| Crystal | Space group | Case | Theory | Result |
|---|---|---|---|---|
| HgBeTe2 | I-42d | substitutional Ge on the Te site | the study of a defect (r2SCAN+rVV10, against HSE06's band edges) | defect's formation energy in mid-gap, under the growth that favours it 1.52 eV |
| NdNiGe | Pnma | neutral vacancy on the Ni sublattice, Ni-rich | r2SCAN | formation energy 0.85 eV |
| ReBe16Sn15As32 | P-4 | - | r2SCANh | density 5.31 g/cm³; energy above competing phases 37 meV/atom |
| ordered MgSe0.2S0.8 | I4/mmm | - | the study of doping limits (r2SCAN+rVV10, against HSE06's band edges) | n-type doping limit below the conduction-band bottom 0.09 eV; p-type doping limit above the valence-band top 0.18 eV; higher doping limit 0.18 eV |